Task: estimate the r2SCAN+U result for V3O2F5 (space group Immm).
Answer: ⟨q_Bader⟩(V) 2.03 e, ⟨q_Bader⟩(O) -1.20 e and ⟨q_Bader⟩(F) -0.74 e

Task: estimate the r²SCAN result for Au5 Ge1 Mg6 (space group #65).
Answer: ⟨q_Bader⟩(Mg) 1.62 e, ⟨q_Bader⟩(Au) -1.68 e and ⟨q_Bader⟩(Ge) -1.33 e

Task: estimate the r²SCAN result for B2 In1 Ir2 (space group #139).
Answer: unscreened Drude plasma energy 3.26 eV, smallest principal Drude plasma energy ħω_p 2.93 eV, lowest plasmon energy 10.23 eV, percentage of solar radiation absorbed by an opaque slab 54 %, visible light transmittance of a 10 nm film 26 % and spectral extent of optical hyperbolicity 0.00 eV

Q: What does r²SCAN give for Mo1 Ru1 Ta1 Ti1 (space group #99)?
A: The volume-normalised absorption cross-section of a small spherical particle in water over 400–700 nm is 10 μm²/μm³ and the volume-normalised absorption cross-section of a small spherical particle in water over 700–1350 nm is 4.3 μm²/μm³.